tetragonal RbCrF3 perovskite; HSE06; sizes of the largest moments within atomic spheres (Cr): 3.12 μB
Cs3PmAc2Se6 (C2/m, No. 12); r2SCAN+rVV10 (remark: 4f levels left out); energy above hull: 6 meV/atom; density: 5.55 g/cm³; formation energy with spin-orbit coupling: -2.062 eV/atom
Na2Ta2(P2O7)3 (P63/m); r2SCAN; energy above hull: 0.0 meV/atom; cohesive energy: 5.73 eV/atom; density: 3.41 g/cm³; formation energy with spin-orbit coupling: -2.564 eV/atom
LiTlNpBr5 (C2/c, No. 15); HSE06; computed band gap: 3.53 eV
C16H12ClN3S (P-1, No. 2); r2SCAN+rVV10; mean Bader basin volume (C): 10.0 Å³; mean Bader basin volume (H): 6.4 Å³; mean Bader basin volume (N): 15.5 Å³; mean Bader basin volume (S): 22.7 Å³; mean Bader basin volume (Cl): 31.9 Å³
NiIr (Pmmn); r2SCAN; sizes of spin moments (with spin-orbit coupling, Ni): 0.44 μB
C4H12I4PtS2 (P2_1/c, No. 14); r2SCAN+rVV10; electrons per atom (filled shells, I 5p): 5.3; band centre from the valence band top (filled shells, I 5p): -1.25 eV
LiCrV(P2O7)2 (P1, No. 1); r2SCAN+U; magnetisation: 0.18 T